According to r2SCAN ΔSCF on r2SCAN+rVV10 geometries, a surface Hf atom (bonded to 5 O, and to S of the adsorbate; 1.7 Å below the adsorbate-free surface's top heavy atom) beside reacted H2S (split into SH (on Hf) and H (on O)) on bare a-HfO<sub>2</sub> (surface coverage 0.84 nm⁻²) (remark: its lab check passed, but had no case like this; one small patch, and a learned potential made the glass; its calibration, in a metal, may not carry over; other products may be lower; less sure for a transition metal in a compound) has a Hf 4f7/2 binding energy (referenced to the vacuum level of the adsorbate-free surface, calibrated to one measured line) of 21.78 eV.
According to r2SCAN meta-GGA, the 84 O atoms in amorphous Ga-Zn mixed oxide with a molar Ga-to-Zn ratio of 1:2 (melt-quench model no. 6, without defects) (remark: not checked against measurements; a learned potential made the glass) has a mean initial-state 1s binding energy of the 14 O atoms bound to 2 Ga and 1 Zn minus that of all O atoms of 0.18 eV, a mean initial-state 1s binding energy of the 7 O atoms bound to 2 Ga and 2 Zn minus that of all O atoms of 0.15 eV, a mean initial-state 1s binding energy of the 26 O atoms bound to 1 Ga and 2 Zn minus that of all O atoms of -0.28 eV, a mean initial-state 1s binding energy of the 23 O atoms bound to 1 Ga and 3 Zn minus that of all O atoms of 0.21 eV and an initial-state ΔBE(O 1s), avg. of the 10 atoms bonded to 4 Zn vs. avg. of all O of -0.21 eV.
According to RPBE//r2SCAN+rVV10, the reaction 1/2 Br2(g) → Br(surface) on clean ZrN(100) surface after uptake of 9.5 Br atoms/nm² (0.84 nm² supercell) (remark: not checked against measurements) has a coverage-averaged reaction energy, 0 → this coverage of -1.58 eV and an average reaction energy from 7.2 per nm² to this coverage of -0.65 eV.
At the r2SCAN+rVV10 level, a CuInP2S6-type monolayer of CuBiP2Se6 at the transition state of uniform reversal with its dipole like the polar form's (the polar form is taken with its dipole pointing up, in an applied vertical field D/ε0, positive upward, atoms held fixed) (remark: not checked against measurements) shows an energy relative to its polar form at 2 V/nm of 81.14 meV per 10-atom cell.
At the r2SCAN+rVV10 level, the reaction S-S + HCl → S-Cl + H-S of one molecule with one S-S bond in amorphous-phase GeS<sub>2</sub> (at one 2.06 Å bond picked for a low transition state, with the attacked S bonded to 1 S and 1 Ge, and the leaving S to 2 S at an angle of 107° to the bond) (remark: barely checked against measurements; a learned potential made the glass; probably about 0.2 eV too low, to judge by coupled cluster on molecules; the highest of 3 saddles; a higher saddle may lie on the way) shows an E(TS) − E(free molecule) − E(empty glass) of 1.07 eV and an E<sub>a</sub> (from the molecule's lowest state next to the bond) of 1.23 eV.
At the r2SCAN+rVV10 level, an AlInS<sub>2</sub>Se monolayer of the α-In<sub>2</sub>Se<sub>3</sub> structure type, stacked S-Al-Se-In-S upward from the bottom (polar form with its fourfold metal at the bottom, uniform polarization reversal at fixed lattice, starting from fourfold metal below and sixfold above, s = path length over all atoms) (remark: not checked against measurements) shows a height of the central anion above the average metal height at s = 2.5 Å of -0.12 Å, a height of the central anion above the average metal height at s = 2.87 Å of -0.22 Å, a height of the central anion above the average metal height at s = 3.24 Å of -0.30 Å, a height of the central anion above the average metal height at s = 3.58 Å of -0.37 Å, a height of the central anion above the average metal height at s = 3.97 Å of -0.43 Å and a height of the central anion above the average metal height at s = 4.33 Å of -0.46 Å.
According to rev-vdW-DF2, an ordered monolayer of the sulfonic acid C10H5F17O3S (R-SO3H → RSO3* + ½ H2, R = 1H,1H,2H,2H-perfluorodecyl) on bare TiN(100) (remark: this kind of calculation missed its lab check) has a grafting density giving the lowest per-molecule energy (of 2.8, 3.2 and 3.74) of 2.80 molecules/nm².
According to a mean-field microkinetic model on r2SCAN+rVV10//rev-vdW-DF2 (worse than guessing on published processes), thermal ALD of ZrAl3 on Al-terminated D023-ZrAl3(110) from ZrCpCl3, then Al(CH3)2Cl, then H2 (doses: 10 Pa for 2 s then 100 Pa for 10 s then 100 Pa for 10 s, with 5 s purges) (remark: this model missed its lab check; the model has no sink for the precursor's carbon, so any that stays limits growth; no growth of ZrAl3, with solid C favoured; that may be false, as this functional puts deposition too far uphill; the co-reactant alone keeps depositing its own metal) has a net growth per cycle of aluminum at a deposition temperature of 300 °C of 0.00 atoms/nm² and a net growth per cycle of zirconium at a deposition temperature of 300 °C of 0.00 atoms/nm².
According to DFT (PBEsol), the band of the C-C stretch of CH3 bonded to C (mixed with the O-C stretch of CH bonded to two C and O; the lower in wavenumber of 2 such; one mode per cell) at the reacting site before the step O-AlMe(OiPr)* + H2O → O-Al(OH)(OiPr)* + CH4 (earlier: AlMe2(OiPr) monomer binds at O-H and loses Me as CH4) on amorphous InGaZnO4 with 6.9 OH per nm² (1.2 nm² cell) (remark: one small patch, and a learned potential made the glass) has an average length of the stretching bonds of 1.515 Å.
According to LAK ΔSCF on r2SCAN geometries, an In atom (with a share of the trapped electrons; neighbours O at 2.03, 2.26, 2.27 and 2.37 Å; nearest metal Zn at 2.72 Å; 5.41 Å from the defect) at interstitial H (charge -1; as a hydroxyl; nearest metals Zn at 2.4 Å, Zn at 2.4 Å, Zn at 2.6 Å, Zn at 2.8 Å and In at 2.9 Å) in amorphous In-Zn mixed oxide with a molar In-to-Zn ratio of 1:5 (remark: not checked against measurements; a learned potential made the glass; it may ionize in a larger cell; metals trap two of the electrons, and in HSE06 such forms are almost never as stable as charge +1; without the cell's charged background, about 0.2 eV higher per unit of positive charge) has an In 3d XPS binding energy shift vs. the mean over In atoms in the defect-free film of -0.80 eV.
According to DFT (PBEsol), Sn-doped m-ZrO<sub>2</sub> (P21/c), 6.25 cat% Sn (coherent with the (001) plane of the polar phase at 0% biaxial strain, in its own most stable orientation, one SQS supercell (Zr<sub>30</sub>Sn<sub>2</sub>O<sub>64</sub>)) (remark: not checked against measurements) has a pseudocubic lattice parameter, shortest axis of 5.048 Å, a pseudocubic lattice parameter b<sub>pc</sub>, with a<sub>pc</sub> ≤ b<sub>pc</sub> ≤ c<sub>pc</sub> of 5.263 Å and a longest pseudocubic lattice parameter of 5.282 Å.
According to RPBE on r2SCAN geometries, one impact of a neutral 25 eV Ar atom on bare anatase TiO2(101) (normal impact, aimed 0.1 Å from the top Ti atom, perpendicular distances of the path 1.58 Å to O level with the top and 0.10 Å to Ti 0.9 Å below the top, slab temperature 0 K) (remark: not checked against measurements; one trajectory, not a mean) has an energy of the relaxed post-impact slab and all outgoing species at rest, relative to the initial slab plus the isolated projectile of 2.10 eV.